We ran r²SCAN on La<sub>2</sub>AuGa<sub>4</sub>Al<sub>3</sub> (P-4m2) and found that its calculated band gap is 0.0 eV.